r2SCAN gives Bi2FeRuO6 in No. 146 a magnetic moment of 0.49 μB per atom.